Simulation summary

| crystal | space group | case | method | result |
|---|---|---|---|---|
| NbW₂Mo₄ intermetallic | Fmmm | (110) face, 6.4 Å film | r2SCAN meta-GGA | mean nearest-neighbor separation 2.613 angstrom; height difference between the highest and lowest nuclei in the film 5.035 angstrom; minimum interatomic distance 2.575 angstrom |
| Ag2In3Bi | Fmm2 | (110) surface, 4.9 Å film | r2SCAN meta-GGA | mean nearest-neighbor separation 2.845 angstrom; height difference between the highest and lowest nuclei in the film 3.337 angstrom; minimum interatomic distance 2.757 angstrom |
| Ca2RhAl3 | P63/mmc | (10-10) surface, 9.6 Å film | r2SCAN meta-GGA | mean nearest-neighbor separation 2.784 angstrom; height difference between the highest and lowest nuclei in the film 8.132 angstrom; minimum interatomic distance 2.610 angstrom |
| Ru₅RhPt₂ intermetallic | P3m1 | (112̄0) face, 6.8 Å film | r2SCAN meta-GGA | mean nearest-neighbor separation 2.558 angstrom; height difference between the highest and lowest nuclei in the film 5.315 angstrom; minimum interatomic distance 2.453 angstrom |
| BaZnSn₂ intermetallic | Cmcm | (001) face, 4.7 Å film | r2SCAN meta-GGA | mean nearest-neighbor separation 2.852 angstrom; height difference between the highest and lowest nuclei in the film 2.767 angstrom; minimum interatomic distance 2.618 angstrom |
| Ba₂HfO₄ (barium hafnium oxide) | I4/mmm | (001) face, 13.3 Å film | r2SCAN meta-GGA | mean nearest-neighbor separation 2.272 angstrom; height difference between the highest and lowest nuclei in the film 10.89 angstrom; minimum interatomic distance 2.057 angstrom |
| Sc₂W₂C₃ (scandium tungsten carbide) | C2/m | (001) face, 5.2 Å film | r2SCAN meta-GGA | mean nearest-neighbor separation 2.087 angstrom; height difference between the highest and lowest nuclei in the film 3.217 angstrom; minimum interatomic distance 1.959 angstrom |
| PrCu₂Si₂ (praseodymium copper silicide) | I4/mmm | (100) face, 6.0 Å film | DFT (PBEsol) | mean nearest-neighbor separation 2.482 angstrom; height difference between the highest and lowest nuclei in the film 4.168 angstrom; minimum interatomic distance 2.326 angstrom |
| Mg₃Ir₂RhGa₃ intermetallic | P6̄2m | (101̄0) face, 6.3 Å film | r2SCAN meta-GGA | mean nearest-neighbor separation 2.563 angstrom; height difference between the highest and lowest nuclei in the film 4.810 angstrom; minimum interatomic distance 2.496 angstrom |
| Hf4NiAl | P4/mcc | (101) surface, 8.1 Å film | r2SCAN meta-GGA | mean nearest-neighbor separation 2.635 angstrom; height difference between the highest and lowest nuclei in the film 6.713 angstrom; minimum interatomic distance 2.490 angstrom |
| NaCl-type CeSb | - | (110) face, 6.6 Å film | DFT (PBEsol) | mean nearest-neighbor separation 3.096 angstrom; height difference between the highest and lowest nuclei in the film 4.468 angstrom; minimum interatomic distance 3.059 angstrom |
| InBiS (indium bismuth sulfide) | C2/m | 2D sheet, 2 layers | HSE06+D3 | mean nearest-neighbor separation 2.656 angstrom; distance between the outermost atomic planes 8.820 angstrom; average interlayer distance d 5.725 angstrom |
| Sr₂TeBr₂ | P3̄m1 | (112̄0) face, 9.5 Å film | HSE06 hybrid DFT | mean nearest-neighbor separation 3.019 angstrom; height difference between the highest and lowest nuclei in the film 7.378 angstrom; minimum interatomic distance 2.939 angstrom |
| Pd₂Ag₂Al intermetallic | I4/mmm | (110) face, 6.1 Å film | r2SCAN meta-GGA | mean nearest-neighbor separation 2.642 angstrom; height difference between the highest and lowest nuclei in the film 4.291 angstrom; minimum interatomic distance 2.486 angstrom |
| Y₂Ni₂Sn intermetallic | - | (100)-oriented film, about 7 Å thick (on the ordered crystal's own axes), with Pt for the outermost Ni | DFT (PBEsol) | mean nearest-neighbor separation 2.700 angstrom; distance between the outermost atomic planes 5.979 angstrom; nearest-neighbour distance from a substitution site to the rest of the slab 2.613 angstrom |
| CaPdGa₂Ge (calcium palladium gallium germanide) | I4mm | (100) face, 8.2 Å film | r2SCAN meta-GGA | mean nearest-neighbor separation 2.632 angstrom; height difference between the highest and lowest nuclei in the film 6.410 angstrom; minimum interatomic distance 2.505 angstrom |
| BeCdSSe | P3m1 | (11-20) surface, 9.5 Å film | HSE06 hybrid DFT | mean nearest-neighbor separation 2.240 angstrom; height difference between the highest and lowest nuclei in the film 8.574 angstrom; minimum interatomic distance 2.051 angstrom |
| PbSnS₂ (lead tin sulfide) | C2/m | (010) face, 12.3 Å film | r2SCAN meta-GGA | mean nearest-neighbor separation 2.663 angstrom; height difference between the highest and lowest nuclei in the film 11.16 angstrom; minimum interatomic distance 2.615 angstrom |
| La₂Sc₂BiSb (lanthanum scandium bismuth antimonide) | I4mm | (100) face, 9.0 Å film | r2SCAN meta-GGA | mean nearest-neighbor separation 3.155 angstrom; height difference between the highest and lowest nuclei in the film 7.122 angstrom; minimum interatomic distance 3.016 angstrom |
| Sn₂GeSe₃ | P3m1 | (112̄0) face, 8.2 Å film | HSE06 hybrid DFT | mean nearest-neighbor separation 2.659 angstrom; height difference between the highest and lowest nuclei in the film 6.519 angstrom; minimum interatomic distance 2.531 angstrom |
| Pt₅Cu intermetallic | Cmmm | (010) face, 11.6 Å film | r2SCAN meta-GGA | mean nearest-neighbor separation 2.698 angstrom; height difference between the highest and lowest nuclei in the film 9.607 angstrom; minimum interatomic distance 2.682 angstrom |
| Ru₂Co₃Ni intermetallic | P3m1 | (112̄0) face, 5.2 Å film | DFT (PBEsol) | mean nearest-neighbor separation 2.382 angstrom; height difference between the highest and lowest nuclei in the film 3.865 angstrom; minimum interatomic distance 2.305 angstrom |
| ZrTi2SnSe8 | C2/m | sheet, 1 layer | r²SCAN+D3(BJ) | mean nearest-neighbor separation 2.596 angstrom; distance between the outermost atomic planes 3.144 angstrom; cell parameter a 7.368 angstrom; lattice parameter b 12.85 angstrom |
| PtB (platinum boride) | P3̄m1 | (112̄0) face, 6.1 Å film | r2SCAN meta-GGA | mean nearest-neighbor separation 1.960 angstrom; height difference between the highest and lowest nuclei in the film 4.513 angstrom; minimum interatomic distance 1.846 angstrom |
| Zn2GaNO2 | Cmc21 | (100) surface, 4.8 Å film | HSE06 hybrid DFT | mean nearest-neighbor separation 1.900 angstrom; height difference between the highest and lowest nuclei in the film 3.022 angstrom; minimum interatomic distance 1.889 angstrom |
| Ni₅SnSe₂ (nickel tin selenide) | I4/mmm | 2D sheet, 2 layers | r²SCAN+rVV10 | mean nearest-neighbor separation 2.382 angstrom; distance between the outermost atomic planes 15.62 angstrom |
| Ag₂F₅ (silver fluoride) | C2/c | (110) face, 9.6 Å film | DFT (PBEsol) | mean nearest-neighbor separation 1.973 angstrom; height difference between the highest and lowest nuclei in the film 9.087 angstrom; minimum interatomic distance 1.916 angstrom |
| Ca₃Ag₂Zn intermetallic | Cmmm | (100) face, 10.2 Å film | DFT (PBEsol) | mean nearest-neighbor separation 3.016 angstrom; height difference between the highest and lowest nuclei in the film 7.956 angstrom; minimum interatomic distance 2.982 angstrom |
| AuCu₄ intermetallic | I4/m | (110) face, 16.5 Å film | r2SCAN meta-GGA | mean nearest-neighbor separation 2.520 angstrom; height difference between the highest and lowest nuclei in the film 15.43 angstrom; minimum interatomic distance 2.455 angstrom |
| PbO2 | Pnma | (100) surface, 8.1 Å film | r2SCAN meta-GGA | mean nearest-neighbor separation 2.183 angstrom; height difference between the highest and lowest nuclei in the film 6.196 angstrom; minimum interatomic distance 2.167 angstrom |
| PbF₃ (lead fluoride) | Fm3̄m | (001) face, 18.0 Å film | HSE06 hybrid DFT | mean nearest-neighbor separation 2.097 angstrom; height difference between the highest and lowest nuclei in the film 17.34 angstrom; minimum interatomic distance 1.989 angstrom |
| CaZnAs (calcium zinc arsenide) | C2/m | (010) face, 12.6 Å film | r2SCAN meta-GGA | mean nearest-neighbor separation 2.644 angstrom; height difference between the highest and lowest nuclei in the film 10.70 angstrom; minimum interatomic distance 2.412 angstrom |